DFT results

We ran DFT-PBE on the (110) surface of Pb2SSe [P4/mmm] (9.0 Å film) and found that its conduction band minimum below the vacuum level is 3.62 eV.

When a (11-20) slab of wurtzite zinc(II) sulfide [P63mc, No. 186] (3.8 Å thick) is calculated with PW91+U (remark: doubtful: it includes the strain energy of another functional's geometry), the surface energy γ is 0.33 J m-2.

When a (010) slab of monoclinic C5NTi6 [C2/m, No. 12] (9.0 Å thick) is calculated with DFT-r2SCAN (remark: doubtful: it includes the strain energy of another functional's geometry), the surface energy γ is 4.07 J m-2.

We ran DFT-PBE on Ta_V in cubic Laves phase V2Zr (site fraction 1/16) and found that its lattice parameter a is 7.393 Å, its average distance from the impurity site to the 6 nearest atoms is 2.698 Å and its ΔV_atom/V_atom is 1.480 %.